First-principles data

Q: What does r²SCAN give for an In atom (bonded to 6 O; 3.85 Å from the defect) at an O vacancy with one H 3.0 Å away (charge -1; as H on metal; the missing O was bonded to 1 In and 2 Zn; the metals nearest to the vacant site are In at 1.5 Å, Zn at 1.7 Å, Zn at 2.6 Å, Ga at 3.1 Å and Zn at 3.1 Å) in amorphous In-Ga-Zn oxide (In:Ga:Zn = 1:1:4) (remark: not checked against measurements; a learned potential made the glass; metals trap two of the electrons, and in HSE06 such forms are almost never as stable as charge +1; without the cell's charged background, about 0.2 eV higher per unit of positive charge; with the core hole its sign may differ)?
A: The initial-state contribution to the In 1s binding energy shift from the average over In atoms in the defect-free film is 0.02 eV and the In 1s binding energy shift in the initial-state approximation, relative to the same atom without the defect is -0.07 eV.

Q: What does r²SCAN give for an In atom (bonded to 4 O; 3.07 Å from the defect) at an O vacancy with one H 3.6 Å away (charge -1; as H on metal; the missing O was bonded to 3 In; the metals nearest to the vacant site are Ga at 1.7 Å, In at 1.7 Å, In at 2.3 Å, In at 3.1 Å and In at 3.1 Å) in amorphous phase of In-Ga-Zn-O with 3:1:1 cation stoichiometry (remark: not checked against measurements; a learned potential made the glass; it may ionize in a larger cell; metals trap two of the electrons, and in HSE06 such forms are almost never as stable as charge +1; without the cell's charged background, about 0.2 eV higher per unit of positive charge; with the core hole its sign may differ)?
A: The initial-state contribution to the In 1s binding energy shift from the average over In atoms in the defect-free film is 0.14 eV and the In 1s binding energy shift in the initial-state approximation, relative to the same atom without the defect is -0.07 eV.

Q: What does r²SCAN give for an In atom (bonded to 6 O; 2.57 Å from the defect) at interstitial H (charge +1; as a hydroxyl; nearest metals Zn at 2.3 Å, Zn at 2.4 Å, Zn at 2.5 Å, In at 2.6 Å and Zn at 2.7 Å) in amorphous indium-zinc oxide (1:2 In:Zn) (remark: not checked against measurements; a learned potential made the glass; includes a lasting rearrangement of the glass; without the cell's charged background, about 0.2 eV higher per unit of positive charge; with the core hole its sign may differ)?
A: The initial-state contribution to the In 1s binding energy shift from the average over In atoms in the defect-free film is -0.02 eV and the In 1s binding energy shift in the initial-state approximation, relative to the same atom without the defect is -0.04 eV.

Q: What does r²SCAN give for an In atom (bonded to 6 O; 3.81 Å from the defect) at an O vacancy (charge +2; the missing O was bonded to 2 In, 1 Ga and 1 Zn; nearest metals In at 2.0 Å, Ga at 2.1 Å, In at 2.6 Å, Zn at 2.8 Å and Zn at 3.2 Å) in amorphous In-Ga-Zn oxide (In:Ga:Zn = 3:1:2) (remark: not checked against measurements; a learned potential made the glass; includes a lasting rearrangement of the glass; without the cell's charged background, about 0.2 eV higher per unit of positive charge; with the core hole its sign may differ)?
A: The initial-state contribution to the In 1s binding energy shift from the average over In atoms in the defect-free film is 0.30 eV and the In 1s binding energy shift in the initial-state approximation, relative to the same atom without the defect is 0.19 eV.

Task: estimate the r²SCAN result for an In atom (neighbours O at 2.00, 2.06, 2.14, 2.19 and 2.33 Å; nearest metal Zn at 2.84 Å; 2.23 Å from the defect) at an O vacancy (charge +2; the missing O was bonded to 2 In and 1 Ga; nearest metals Ga at 2.0 Å, In at 2.2 Å, In at 2.5 Å, Ga at 3.3 Å and Zn at 3.6 Å) in amorphous In-Ga-Zn oxide (In:Ga:Zn = 2:1:2) (remark: not checked against measurements; a learned potential made the glass; includes a lasting rearrangement of the glass; without the cell's charged background, about 0.2 eV higher per unit of positive charge; with the core hole its sign may differ).
Answer: initial-state contribution to the In 1s binding energy shift from the average over In atoms in the defect-free film 0.38 eV and In 1s binding energy shift in the initial-state approximation, relative to the same atom without the defect 0.73 eV

Q: What does r²SCAN give for an In atom (neighbours O at 2.11, 2.16, 2.17, 2.23, 2.39 and 2.41 Å; nearest metal Ga at 3.06 Å; 3.08 Å from the defect) at interstitial H (charge +1; as a hydroxyl; nearest metals Ga at 2.5 Å, In at 2.6 Å, In at 2.8 Å, In at 3.1 Å and In at 3.3 Å) in amorphous In-Ga-Zn oxide (In:Ga:Zn = 3:2:1) (remark: not checked against measurements; a learned potential made the glass; without the cell's charged background, about 0.2 eV higher per unit of positive charge; with the core hole its sign may differ)?
A: The initial-state contribution to the In 1s binding energy shift from the average over In atoms in the defect-free film is 0.70 eV and the In 1s binding energy shift in the initial-state approximation, relative to the same atom without the defect is 0.38 eV.

Task: estimate the r²SCAN result for an In atom (bonded to 5 O; 2.74 Å from the defect) at an O vacancy (charge 0; the missing O was bonded to 3 In and 1 Zn; nearest metals Zn at 1.8 Å, In at 1.8 Å, In at 2.5 Å, In at 2.7 Å and Zn at 3.8 Å) in amorphous indium-zinc oxide (2:1 In:Zn) (remark: not checked against measurements; a learned potential made the glass; with the core hole its sign may differ).
Answer: initial-state contribution to the In 1s binding energy shift from the average over In atoms in the defect-free film 0.54 eV and In 1s binding energy shift in the initial-state approximation, relative to the same atom without the defect 0.27 eV

Task: estimate the r²SCAN result for an In atom (bonded to 6 O; 3.16 Å from the defect) at interstitial H (charge -1; as H on metal; nearest metals In at 1.9 Å, In at 1.9 Å, Ga at 2.6 Å, In at 3.2 Å and Ga at 3.3 Å) in amorphous indium-gallium oxide (2:1 In:Ga) (remark: not checked against measurements; a learned potential made the glass; usually not the lowest form at this charge; includes a lasting rearrangement of the glass; without the cell's charged background, about 0.2 eV higher per unit of positive charge; with the core hole its sign may differ).
Answer: initial-state contribution to the In 1s binding energy shift from the average over In atoms in the defect-free film -0.44 eV and In 1s binding energy shift in the initial-state approximation, relative to the same atom without the defect -0.66 eV

Q: What does r²SCAN give for an In atom (bonded to 5 O; 3.87 Å from the defect) at an O vacancy holding one H (charge -1; as H on metal; the missing O was bonded to 3 Ga; nearest metals Ga at 1.6 Å, In at 2.2 Å, Ga at 2.3 Å, Ga at 2.9 Å and Ga at 3.4 Å) in amorphous indium-gallium oxide (1:2 In:Ga) (remark: not checked against measurements; a learned potential made the glass; metals trap two of the electrons, and in HSE06 such forms are almost never as stable as charge +1; without the cell's charged background, about 0.2 eV higher per unit of positive charge; with the core hole its sign may differ)?
A: The initial-state contribution to the In 1s binding energy shift from the average over In atoms in the defect-free film is 0.29 eV and the In 1s binding energy shift in the initial-state approximation, relative to the same atom without the defect is 0.06 eV.

Task: estimate the r²SCAN result for an In atom (bonded to 5 O; to 6 O without the defect; 2.39 Å from the defect) at an O vacancy with one H 3.4 Å away (charge -1; as H on metal; the missing O was bonded to 3 In and 1 Zn; the metals nearest to the vacant site are In at 1.7 Å, In at 2.0 Å, In at 2.4 Å, In at 2.5 Å and Zn at 3.7 Å) in amorphous indium-zinc oxide (5:1 In:Zn) (remark: not checked against measurements; a learned potential made the glass; the structure isn't a minimum in HSE06; it may ionize in a larger cell; metals trap two of the electrons, and in HSE06 such forms are almost never as stable as charge +1; without the cell's charged background, about 0.2 eV higher per unit of positive charge; with the core hole its sign may differ).
Answer: initial-state contribution to the In 1s binding energy shift from the average over In atoms in the defect-free film 0.09 eV and In 1s binding energy shift in the initial-state approximation, relative to the same atom without the defect 0.34 eV

Q: What does r²SCAN give for an In atom (bonded to 6 O; to 5 O without the defect; 3.94 Å from the defect) at an O vacancy with one H 2.6 Å away (charge -1; as H on metal; the missing O was bonded to 1 In, 1 Ga and 2 Zn; the metals nearest to the vacant site are Ga at 1.6 Å, In at 1.7 Å, Zn at 2.2 Å, Zn at 2.3 Å and Zn at 3.6 Å) in amorphous In-Ga-Zn oxide (In:Ga:Zn = 2:1:1) (remark: not checked against measurements; a learned potential made the glass; metals trap two of the electrons, and in HSE06 such forms are almost never as stable as charge +1; without the cell's charged background, about 0.2 eV higher per unit of positive charge; with the core hole its sign may differ)?
A: The initial-state contribution to the In 1s binding energy shift from the average over In atoms in the defect-free film is 0.05 eV and the In 1s binding energy shift in the initial-state approximation, relative to the same atom without the defect is -0.09 eV.